DFT results

GGA-PBEsol gives CsKLaBiS4 (space group P2/m, no. 10) a harmonic average of the effective mass of holes over crystal directions of 0.853 mₑ. GGA-PBEsol predicts that CuBSeS (space group P-4, no. 81) has a harmonic average of the effective mass of holes over crystal directions of 0.537 mₑ. r²SCAN gives ordered Ga0.8Al0.2As0.2Sb0.8 (space group Imm2, no. 44) a harmonic average of the effective mass of holes over crystal directions of 0.093 mₑ. rVV10 predicts that YBrClI (space group P-1) (+0.5% uniaxial strain along [010]) has a harmonic average of the effective mass of holes over crystal directions of 3.679 mₑ, an E(ε) − E(0) of 0.124 meV/atom and a uniaxial stress (tension positive) of 0.251 GPa. GGA-PBEsol gives β-germanium nitride (space group P63/m, no. 176) (+1.2% shear strain between [1-100] and [11-20]) (remark: doubtful: two programs disagree under PBEsol) a harmonic average of the effective mass of holes over crystal directions of 5.787 mₑ. r²SCAN gives strontium pyroniobate (Sr2Nb2O7) (space group Cmc21, no. 36) (-2.4% uniaxial strain along [001], other dimensions held) a harmonic average of the effective mass of holes over crystal directions of 2.465 mₑ, an E(ε) − E(0) of 5.804 meV/atom and a uniaxial stress (tension positive) of -5.336 GPa. GGA-PBEsol gives ordered Cd0.375Mg0.625Se0.5Te0.5 (space group R3m, no. 160) a harmonic average of the effective mass of holes over crystal directions of 0.331 mₑ. r²SCAN gives Ga2SiSe (space group Aem2, no. 39) a harmonic average of the effective mass of holes over crystal directions of 0.301 mₑ and a ΔE relative to the I-42d configuration of 24.19 meV/atom. r²SCAN predicts that silica (SiO2) (space group P6322, no. 182) (-2% uniaxial strain along [1-100]) (remark: doubtful) has a harmonic average of the effective mass of holes over crystal directions of 1.692 mₑ. GGA-PBEsol predicts that ordered Mg0.5Hg0.5S (space group Pmc21, no. 26) has a harmonic average of the effective mass of holes over crystal directions of 0.466 mₑ, a Hill-averaged shear modulus GH of 16.33 GPa, an E_VRH of 44.83 GPa, a VRH Poisson's ratio of 0.372 and a longitudinal acoustic velocity (polycrystalline average) of 4.000 km s⁻¹. rev-vdW-DF2 gives MgSn3O4 (space group P4mm) a harmonic average of the effective mass of holes over crystal directions of 1.514 mₑ. vdW-DF predicts that SbGaO3 (space group P4mm, no. 99) has a harmonic average of the effective mass of holes over crystal directions of 0.597 mₑ. r²SCAN predicts that Ga2SiO5 (space group Pnma, no. 62) has a harmonic average of the effective mass of holes over crystal directions of 2.983 mₑ. GGA-PBEsol predicts that ScAgSn2Se4 (space group P-1, no. 2) (P-1 order) (remark: doubtful: the gap is so narrow that the bands may be inverted) has a harmonic average of the effective mass of holes over crystal directions of 0.232 mₑ. WC gives davemaoite (calcium metasilicate) (space group Pm-3m, no. 221) (-2.25% biaxial strain in the (001) plane, other dimensions held) a harmonic average of the effective mass of holes over crystal directions of 0.850 mₑ, an E(ε) − E(0) of 16.32 meV/atom and a direction-averaged in-plane stress σip (positive for tension) of -13.41 GPa. EV93 gives carbon dioxide (CO2) (space group C2/c, no. 15) (remark: doubtful) a harmonic average of the effective mass of holes over crystal directions of 3.471 mₑ.